At the r2SCAN meta-GGA level, LiVIrGa in F-43m shows an average Bader volume per Li atom of 2.9 Å³, an average Bader volume per V atom of 10.9 Å³, an average Bader volume per Ir atom of 24.5 Å³ and an average Bader volume per Ga atom of 14.2 Å³. According to HSE06 hybrid DFT, CsCrPuCl6 in C2 has a calculated bandgap of 3.00 eV.